Calculated properties

compound  symmetry  method  formation energy from the elements [eV/atom]
HfSnS2Te2  P3m1, trigonal  rVV10  -0.57